First-principles data

Compound & Symmetry & System & Method & Result \\
\hline
tetragonal barium indium arsenide BaInAs & P4/nmm & - & r2SCAN+rVV10, with independent particles & film's extinction coefficient k at 193 nm 1.90; film's refractive index n at 193 nm 1.22 \\
trigonal ordered Ge0.75Si0.25O2 & P3221 & (01-11)-oriented surface & r²SCAN & surface energy 1.59 J/m2 \\
PrMo2Si2C & P4/mmm & - & phonons alone in PBEsol, at 300 K & mean free path of electrons at 300 K 4.2 nm \\
hexagonal antiperovskite Ba3SbN & - & - & strained cells' levels (r2SCAN, without spin-orbit coupling) & holes' deformation potential 1.9 eV \\